[HSE06 on r2SCAN geometries] β-Ga2O3 (C2/m) with P on 8.33% of the Ga sites (3.2×10²¹ cm⁻³), periodic array of neutral dopants, site beside 4 O, at the undoped r2SCAN lattice, site symmetry m, no spin-orbit coupling (remark: not checked against measurements; another form is close in energy, and other methods may prefer it): calculated gap between the doped cell's filled and empty bands (at the sampled k-points) = 2.395 eV
[TASK on r2SCAN geometries] rutile GeO2 (P42/mnm) with Nb on 2.08% of the Ge sites (7.5×10²⁰ cm⁻³), periodic array of neutral dopants, at the undoped r2SCAN lattice, no spin-orbit coupling (remark: not checked against measurements; other states lie between the host-like edges): calculated gap between the doped cell's filled and empty bands (at the sampled k-points) = 0.748 eV
[DFT-r2SCAN] Zn2SnO4 (P4122) with 25% of the Sn sites occupied by Si (3.1×10²¹ cm⁻³), periodic charge-neutral doping, pristine r2SCAN lattice constants, SOC not included (remark: not checked against measurements; other states lie between the host-like edges): calculated gap between the doped cell's filled and empty bands (at the sampled k-points) = 1.839 eV
[LAK on r2SCAN geometries] silicon-doped TiO2 in the anatase (I41/amd) structure (Si on 6.25% of Ti sites, 1.8×10²¹ Si atoms per cm³), periodic charge-neutral doping, pristine r2SCAN lattice constants, SOC not included (remark: not checked against measurements; other states lie between the host-like edges): calculated gap between the doped cell's filled and empty bands (at the sampled k-points) = 2.565 eV
[HSE06 on r2SCAN geometries] crystalline BAs (F-43m) containing 3.12 O_As impurities per hundred As sites (1.1×10²¹ cm⁻³), ordered neutral dopants, lattice constants fixed at pristine r2SCAN values, dopant site symmetry mm2, SOC neglected (remark: not checked against measurements; another form is close in energy, and other methods may prefer it): calculated gap between the doped cell's filled and empty bands (at the sampled k-points) = 0.515 eV
[HSE06 on r2SCAN+rVV10 geometries] 2H-MoS2 (P63/mmc) with O on 2.08% of the S sites (7.7×10²⁰ cm⁻³), bulk layered crystal, periodic array of neutral dopants, at the undoped r2SCAN+rVV10 lattice, no spin-orbit coupling (remark: not checked against measurements; other states lie between the host-like edges): calculated gap between the doped cell's filled and empty bands (at the sampled k-points) = 1.369 eV
[HSE06 on r2SCAN geometries] MgZnO2:Ge (space group Pmc2₁) with Ge substituting 6.25% of Zn, [Ge_Zn] = 1.3×10²¹ cm⁻³, ordered (non-random) alloy, ordered array of neutral dopants, undoped-host r2SCAN cell, site point group Cs, SOC off (remark: not checked against measurements; another form is close in energy, and other methods may prefer it): calculated gap between the doped cell's filled and empty bands (at the sampled k-points) = 2.288 eV
[LAK on r2SCAN geometries] α-Ga2O3 (R-3c) with Mo on 3.12% of the Ga sites (1.3×10²¹ cm⁻³), periodic array of neutral dopants, at the undoped r2SCAN lattice, no spin-orbit coupling (remark: not checked against measurements; other states lie between the host-like edges): calculated gap between the doped cell's filled and empty bands (at the sampled k-points) = 1.159 eV
[LAK on r2SCAN geometries] diamond-structure Si (Fd-3m) in which S replaces 1.56% of the atoms (N_S = 7.7×10²⁰ cm⁻³), periodic charge-neutral doping, pristine r2SCAN lattice constants, SOC not included (remark: not checked against measurements; a negative gap means that bands overlap; its carriers are neither clearly free nor bound): calculated gap between the doped cell's filled and empty bands (at the sampled k-points) = -0.086 eV